Within LAK on r2SCAN geometries, a Ga atom (bonded to 4 O; 3.77 Å from the defect) at an O vacancy holding one H (charge -1; as H on metal; the missing O was bonded to 3 In and 1 Zn; nearest metals Zn at 1.6 Å, In at 1.9 Å, In at 2.4 Å, In at 2.4 Å and Ga at 3.5 Å) in amorphous InGaZnO4 (remark: such values missed their lab check; a learned potential made the glass; metals trap two of the electrons, and in HSE06 such forms are almost never as stable as charge +1) is found to have a quadrupole coupling C_Q of ⁷¹Ga of 10.1 MHz.
Within transition-state theory on optB88-vdW//r2SCAN+rVV10, the reaction O-H* + HfCp(NMe2)3 → O-Hf(C5H5)(NMe2)2* + HNMe2 (HfCp(NMe2)3 = (cyclopentadienyl)tris(dimethylamido)hafnium) at a full inhibitor layer of bis(dimethylamino)dimethylsilane (bound by SiMe2(NMe2)2 + H* → SiC4H12N* + C2H7N; 1.7 per nm²) on amorphous HfO₂ surface bearing 6.7 OH groups per nm² (cell footprint 1.19 nm², gas pressure set to 10 Pa) (remark: not checked against measurements; a product has no bond to the surface, and might desorb; a surface atom is drawn up, over an unknown barrier; one patch of a glass that a learned potential made; with estimated vibrations) is found to have a log10 of the reverse rate constant in s⁻¹ (250 °C) of 3.0.
Within HSE06 ΔSCF on r2SCAN+rVV10 geometries, a C atom (in C8H20HfO4; bonded to 2 H, O and C; C-O 1.45 Å, C-C 1.51 Å) of reacted Hf(OEt)4 (split into C6H15HfO3 (on O) and C2H5O (on Si)) on amorphous SiO₂ bearing 4.1 OH groups per square nanometer (0.34 nm⁻² coverage) (remark: not checked against measurements; one small patch, and a learned potential made the glass; the surface is metastable, as it has a lower form; other products may be lower) is found to have a core-level C 1s binding-energy shift (relative to C bonded to 2 H, O and C in gaseous Hf(OEt)4) of 0.42 eV.
Within r2SCAN, C at the [11̄0] Σ19 (116) symmetric tilt grain boundary in bcc Mo (preferred segregation site, areal solute density 1/0.61 nm⁻²) is found to have a shortest C-Mo distance from the solute of 2.13 Å, a Bader charge of the C solute of -1.53 e and a Voronoi volume of the C solute of 10.3 Å³.
A surface Si atom (bonded to H and 2 Si, and to C of the adsorbate; 1.4 Å below the adsorbate-free surface's top heavy atom) beside reacted acetylacetone (enol) (inserted into a surface Si-Si bond) on silicon (100) surface (2×1) whose dimers each carry one hydrogen atom and one OH group, with all the groups on the same side of the row (0.85 nm⁻² coverage) was studied in r2SCAN+rVV10 (remark: other products may be lower), where its bond length Si-H equals 1.50 Å, its bond length Si-Si equals 2.36 Å and its bond length Si-C (to the adsorbate) equals 1.95 Å.
Iron at the aluminum position in alpha-aluminum oxide (net magnetization 3 μB (q = +2), 2 μB (q = +1)) was studied in DD-r2SCAN, where its transition level above valence band (+2/+1) equals 1.31 eV and its transition level below conduction band (+2/+1) equals 8.83 eV.
Within r2SCAN on r2SCAN+rVV10 geometries, a C atom (bonded to 3 H and Ti; one of 2 alike) of gaseous bis(cyclopentadienyl)dimethyltitanium (TiCp2Me2) (isolated gas-phase molecule) is found to have a Bader charge of C (ground state) of -0.39 e and a Bader charge of C (with the core hole, counting its charge) of -1.19 e.
L11 silver antimony telluride (after r2SCAN structural relaxation) was studied in PBEsol (remark: without dispersion, so weakly bound layers or chains may lie too far apart; the lattice has imaginary phonons at 295 K in one or more functionals), where its product ρλ of resistivity and mean free path (constant mean free path, along a) equals 30.4 ×10⁻¹⁶ Ω m², its product ρλ of resistivity and mean free path (constant mean free path, along c) equals 31.4 ×10⁻¹⁶ Ω m² and its product ρλ of resistivity and mean free path (constant mean free path, from the conductivity's mean over directions) equals 30.7 ×10⁻¹⁶ Ω m².